Calculated properties

## NaCuMn2O6 (Cmcm)
r2SCAN+rVV10 results
remark: the magnetic order is undecided
site magnetic moment (max.): 2.50 μB
magnetization: 0.00 T

## Na7(CO3)2F3 (P-6, hexagonal)
DD-r2SCANH results
theoretical band-gap energy: 8.91 eV